Calculated properties

Calculations on CrVO₃ (R3c) with r2SCAN+U yield a ρ of 5.05 g/cc and an E_compound − E_competing phases of 8 meV per atom.
Calculations on LaFeNi4 (Cmmm) with DFT (PBE) yield a formation energy of -0.23 eV atom⁻¹. Measurements on LaFeNi4 (CaCu5 type, P6/mmm) find a formation enthalpy of -129.7 kJ/mol (298 K, calorimetry).
With DFT (r2SCAN), we obtain for CsNiI₃ (P6₃/mmc) a formation energy of -0.92 eV atom⁻¹.
Calculations on Li₂Fe₅S₈ (P2) with DFT (r2SCAN) yield a ρ of 3.03 g/cc, an E_compound − E_competing phases of 21 meV per atom and an atomization energy per atom of 4.07 eV atom⁻¹.